alpha-quartz SiO2 (space group P3221), interstitial F next to interstitial H, charge -1, spin 1/2, about C1 symmetry, nucleus: O with 2 Si at 1.60 to 1.62 Å, 2.57 Å from the atom with the most spin, the lower in isotropic coupling's size of 2 such by PBEsol on HSE06 geometries (remark: this charge is never the stable one) => isotropic ¹⁷O hyperfine coupling a -5.64 MHz, axial ¹⁷O hyperfine coupling b (A∥ = a + 2b) -2.52 MHz, quadrupole coupling eQVzz/h of ¹⁷O -5.06 MHz, net spin on the atom (in its Voronoi cell) 0.014 electrons
m-HfO<sub>2</sub>, pair made of an O-site vacancy and substitutional La on the Hf site, charge 0, spin 1/2, on the O site with 3 Hf at a mean 2.08 Å, about C1 symmetry, nucleus: O with 3 Hf at 2.06 to 2.17 Å, 3.72 Å from the atom with the most spin by r²SCAN on HSE06 geometries (remark: in a test radical the isotropic part was over 25% off the all-electron value) => isotropic ¹⁷O hyperfine coupling a -11.6 MHz, axial ¹⁷O hyperfine coupling b (A∥ = a + 2b) -2.24 MHz
InGaZnO<sub>4</sub> (space group #10), pair made of a Zn-site vacancy and substitutional Hf on the In site, Ga and Zn ordered in rows, charge 0, spin 1/2, on the In site with 6 O at a mean 2.19 Å, about C1 symmetry, nucleus: O with 1 Hf at 2.00 Å and 2 In at 2.11 Å, 3.06 Å from the atom with the most spin by PBEsol on HSE06 geometries (remark: this charge is never the stable one) => isotropic ¹⁷O hyperfine coupling a -10.2 MHz, axial ¹⁷O hyperfine coupling b (A∥ = a + 2b) -12.6 MHz, net spin on the atom (in its Voronoi cell) 0.081 electrons
α-Al<sub>2</sub>O<sub>3</sub>, pair made of an Al-site vacancy and substitutional C on the Al site, charge +1, spin 3/2, about C1 symmetry, nucleus: O with 4 Al at 1.86 to 2.04 Å, 6.26 Å from the atom with the most spin by r²SCAN on HSE06 geometries (remark: a state with opposed spins is lower; the ground state is unsure; in a test radical the isotropic part was over 25% off the all-electron value) => isotropic ¹⁷O hyperfine coupling a -10.4 MHz, axial ¹⁷O hyperfine coupling b (A∥ = a + 2b) -8.07 MHz